Computed values

Within HISS, O interstitial (O_i) near the interface, o-HfO2(100) on a-SiO2 (on the a-SiO2 side, 6.2 Å from interface 2, bonds to Si: 2 at charge 0, 2 at charge -2) (remark: one site in one model; a metastable level in HSE06; the defect moves or rebonds away from this site; its depth differs with its charge; the same calculation in HSE06 missed its lab check) is found to have an ε(0/-1) above the valence band of orthorhombic-phase HfO2 of 3.85 eV and an ε(-1/-2) above the valence band of orthorhombic-phase HfO2 of 3.22 eV.